DFT results

RbAlP2Se7 in C2 was studied in r2SCAN+rVV10, where its magnitude of the Al quadrupole coupling constant equals 2.31 MHz, its position of the highest-frequency peak in the aluminum NQR spectrum equals 0.674 MHz, its Vzz at the P nucleus equals 2.56 ×10²¹ V/m² and its EFG asymmetry parameter η at the P site equals 0.12.